Computed values

tetragonal LaCo4B4(001) surface (P4_2/n), film thickness 3.8 Å | r2SCAN | electron work function 4.3 eV
AuAsTe (Cm), (010) surface, 10.0 Å film | mBEEF | electron work function 5.0 eV